Calculations on Ca on Ga's site next to Mg on Ga's site in wurtzite GaN in P63mc (in its lowest form at each charge) with r²SCAN (remark: not checked against measurements) yield a transition level above valence band (0/-1) of 0.20 eV, a pressure coefficient of the transition level's height above the valence band (0/-1) of 1 meV/GPa and a pressure coefficient of the transition level's depth below the conduction band (0/-1) of 35 meV/GPa.